r2SCAN run on amorphous ternary oxide containing indium and gallium in a mole ratio of 1 to 5, O atom (bonded to 1 In and 2 Ga; 3.97 Å from the defect) at interstitial H (charge -1; as H on metal; nearest metals Ga at 1.7 Å, In at 1.8 Å, Ga at 2.3 Å, In at 2.8 Å and Ga at 3.6 Å) (remark: such values missed their lab check; a learned potential made the glass; usually not the lowest form at this charge) finished: ¹⁷O quadrupole coupling constant (C_Q) = 5.78 MHz, asymmetry η_Q of the quadrupole coupling tensor = 0.24
PBEsol run on α-cristobalite SiO2(101) with 4.9 single silanols per nm², band of the O-H stretch of hydrogen-bonded OH bonded to Si (one mode per cell) at the reacting site after the step O-HfCl3* + O → O-HfOCl2* + Cl (earlier: HfCl4 binds at O-H and loses Cl as HCl), 1.6 nm² cell (remark: such values missed their lab check in r2SCAN+rVV10; the product may have lower forms) finished: harm. freq. = 2879 cm⁻¹
HSE06 run on monoclinic HfO₂ [P2₁/c], substitutional fluorine impurity at the oxygen site adjacent to a substitutional niobium impurity at the hafnium site, charge +1, spin 1/2, on the O site with 3 Hf at a mean 2.08 Å, about C1 symmetry, nucleus: Hf with 7 O at 2.04 to 2.25 Å, 3.56 Å from the atom with the most spin (remark: hardly checked against measurements for such a metal; the isotropic part lacks core polarization) finished: ¹⁷⁷Hf isotropic hyperfine parameter a_iso = 8.35 MHz, ¹⁷⁷Hf anisotropic hyperfine parameter b (A∥ = a + 2b) = 0.44 MHz
DD-PBE0 on HSE06 geometries run on anatase O₂Ti, substitutional fluorine impurity at the oxygen site adjacent to a substitutional yttrium impurity at the titanium site, charge +1, spin 1/2, about C2v symmetry, nucleus: Y with 5 O at 2.14 to 2.33 Å and 1 F at 2.22 Å, part of the defect, 2.33 Å from the atom with the most spin (remark: a lower, rearranged state exists) finished: spin-up minus spin-down electron count in the atom's Voronoi cell = -0.002 electrons
r2SCAN-D4/SMD//B3LYP-D4 run on the aqueous cleavage of the Y-O bond of YCl2(H2O)-OY(OH)2(H2O) (a cluster model of Y2O3) by H2O2 (keeping its O-O bond), 3 further explicit waters, etchant at 1 mol/L, a path on which the metal first binds the new group (remark: this method missed its lab check; a structure keeps a stray imaginary mode; includes the metal's uptake of water; the metal may hold too few waters; forms with a further bridge, which can be much lower, were left out) finished: G_rel of the 1st intermediate (intact bond, new metal-bound group other than H2O, T = 25 °C, referenced to separated reactants) = -114.2 kJ mol⁻¹
rev-vdW-DF2 run on Mo(110) with no preadsorbed species, band of the torsion of CH3 bonded to three Mo (mixed with the rock of CH3 bonded to three Mo; one mode per cell) at the reacting site after the step AlMe3 → AlMe2* + Me*, 1.1 nm² cell (remark: such values missed their lab check in r2SCAN+rVV10; the product may have lower forms) finished: harm. freq. = 465 cm⁻¹
rev-vdW-DF2 run on clean (101̄0) facet of GaN, ordered monolayer of the phosphonic acid C2H7O3P (R-PO(OH)2 → RPO3H* + H*, R = ethyl, H* on a surface anion) (remark: this kind of calculation missed its lab check; at one density or more, protons moved, so the layer isn't quite the equation's product) finished: molecular areal density of lowest energy per molecule (candidates 2.43, 3.04 and 4.06) = 3.04 molecules/nm²
r2SCAN on HSE06 geometries run on monoclinic O₂Zr [P2₁/c], substitutional chlorine impurity at the oxygen site adjacent to a vacant oxygen site, charge +2, spin 1/2, on the O site with 3 Zr at a mean 2.09 Å and the O site with 3 Zr at a mean 2.09 Å, about C1 symmetry, nucleus: Zr with 6 O at 2.05 to 2.27 Å, with the most spin finished: spin-up minus spin-down electron count in the atom's Voronoi cell = 0.238 electrons
rev-vdW-DF2 on r2SCAN+rVV10 geometries run on amorphous SiOCN with 11% H (modelled as Si40O40N18C10H14), reaction Si-C + HCl → Si-Cl + H-C of one molecule with one Si-C bond, at one 2.02 Å bond picked as typical, with the attacked Si bonded to 2 O and 2 C, and the leaving C to 4 Si at angles of 100°, 110° and 122° to the bond (remark: barely checked against measurements; the glass is a bond-switching model; other bonds change too; probably about 0.2 eV too low, to judge by coupled cluster on molecules; the highest of 2 saddles) finished: saddle-point energy (isolated molecule + pristine glass taken as zero) = 1.86 eV, barrier to reaction from the molecule's energetically most favourable state beside the bond = 2.20 eV
r2SCAN+rVV10//rev-vdW-DF2 run on BHF₂* → BHF* + F* on Ir(100) (remark: the same calculation in rev-vdW-DF2 missed its lab check; the path may rise further; only an estimate, as no saddle converged; a reactant or product has no intact minimum; further bonds break past the saddle) finished: apparent activation energy relative to the gas-phase reactant = -0.26 eV
r2SCAN+rVV10 run on H-terminated Si(111) (one H per top Si atom) with 5.2 HF per nm² adsorbed, 1.15 nm² cell (remark: a rebuilt layer, which a real surface needn't reach; from a provisional projection) finished: ICOHP prior to modification, averaged over the intact Si–Si back bonds of a lifted surface Si that ends up bound to 3 added F = -5.55 eV, ⟨ICOHP⟩ of intact backbonds to Si after modification (lifted surface Si bound to 3 added F) = -6.05 eV
PBEsol with a finer k-mesh on r2SCAN+rVV10 geometries run on short-circuited Ru(0001)/ZrO₂(111)/Ru(0001) capacitor with a polar Pca2_1 film, 6 cation planes thick, hcp Ru strained to fit the film, abrupt single-domain model, polarization counted from cubic fluorite, with 1/2 N added for each outermost cation at its top interface, polarized away from the top interface (remark: the same calculation in HSE06 missed its lab check) finished: conduction-band offset from the electrode Fermi level (P away from the interface) = 1.64 eV, electron barrier height for polarization directed toward the interface = 1.60 eV, φ_Bp at the interface where P points from the electrode into the film = 2.17 eV, E_F − E_V at the interface that the polarisation points towards = 2.21 eV
TASK on r2SCAN geometries run on F-43m BAs containing 5.7×10²⁰ cm⁻³ of S_As defects (1.56% of As sites), periodic array of neutral dopants, at the undoped r2SCAN lattice, no spin-orbit coupling (remark: not checked against measurements) finished: rms electron–impurity matrix element times supercell volume at momentum transfer 0.66 Å⁻¹, 0.01 eV from the band edge = 34 eV Å³
LAK on r2SCAN geometries run on amorphous In-Ga-Zn oxide (In:Ga:Zn = 2:1:1), O atom (bonded to 1 In, 1 Ga and 2 Zn; 2.90 Å from the defect) at interstitial H (charge -1; as H on metal; nearest metals In at 1.8 Å, In at 1.9 Å, Zn at 2.7 Å, Zn at 3.0 Å and In at 3.2 Å) (remark: such values missed their lab check; a learned potential made the glass; usually not the lowest form at this charge) finished: ¹⁷O quadrupole coupling constant (C_Q) = 3.47 MHz
ωB97M-V/C-PCM//B3LYP-D4 run on aqueous cleavage of the Si-B bond of SiH2(OH)-BH3⁻ (a cluster model of boron-doped silicon) by HF2⁻ with NH4⁺, 3 further explicit waters, etchant at 1 mol/L, its parts already together, direct path with no adduct (remark: this method missed its lab check) finished: Gibbs free energy barrier at 25 °C (largest rise from the reactants or any preceding minimum) = 93.5 kJ mol⁻¹, log10 of the Eyring rate constant per bond (s⁻¹) at 25 °C and 1 M preassociated etchant = -3.6
PBEsol run on single magnesium adatom supported on monolayer PtSe₂ in the 1T phase, unreacted with the surface (remark: the same calculation in r2SCAN+rVV10 missed its lab check) finished: binding energy relative to the free atom (positive = bound) = 0.96 eV
r2SCAN+rVV10 run on (0001) surface of α (corundum, R-3c) Ga2O3, with water at a chemical potential of -1.0 eV from a free molecule's energy at 0 K, lowest termination found (remark: this method missed its lab check) finished: excess surface energy = 1.15 J m⁻²
r2SCAN+rVV10 run on Al-doped Ru(0001)/bilayer graphene coincidence interface, one solute atom per 0.82 nm², matched at 13:16 surface cells, rotated by 13.9°, graphene strained by -1% and -1% (remark: not checked against measurements; an idealized interface, with no sites tried inside the graphene) finished: min E_seg vs. substitutional solute in bulk Ru (E_seg < 0: segregation favored) = -0.91 eV
PBEsol run on W [Im-3m], adsorbed atomic H on the (110) surface, unreconstructed, with the step along [1-11], on the vicinal (5 4 -1) surface with terraces 11.6 Å wide, one H per 8.2 Å of step, with H at the step, bonded to 2 W of the terrace and 1 W of the step's edge (remark: not checked against measurements; on a coarse k-mesh; may be a saddle) finished: relative energy ΔE with respect to the preferred site at the step = 0.27 eV
r2SCAN molecular dynamics run on hydroxylated (0001) surface of α-Al₂O₃, with 15.3 nm⁻² bridging OH, one impact of a neutral 25 eV Ar atom, incident along the normal, aimed at a point 0.1 Å from the highest Al atom, on a line that passes 1.63 Å from H 0.8 Å above the top and 1.67 Å from H 0.8 Å above the top, slab at 0 K, depths below the host's highest atom, negative above it (remark: the total energy wasn't well conserved; one trajectory, not a mean) finished: potential energy gained by the system at time 181.5 fs = 6.88 eV
transition-state theory on r2SCAN+rVV10 run on fivefold site of GaF₃(011̄2), ligand transfer F* + SiHCl(CH3)2 → H* + SiFCl(CH3)2, which hands H to a top Ga atom (originally bonded to 5 F), 2.01 nm² cell (remark: this method missed its lab check on barriers; a lower path may exist; the products lie above the transition state) finished: common logarithm of the reaction frequency per free site in s⁻¹ at 250 °C, gas supplied at 1 Torr = 2.5, common logarithm of the reaction frequency per free site in s⁻¹ at 350 °C, gas supplied at 1 Torr = 2.0, base-10 logarithm of the forward rate constant in s⁻¹ at 150 °C, with the adsorbed state as the initial state = 2.0, base-10 logarithm of the forward rate constant in s⁻¹ at 250 °C, with the adsorbed state as the initial state = 3.9, base-10 logarithm of the forward rate constant in s⁻¹ at 350 °C, with the adsorbed state as the initial state = 5.2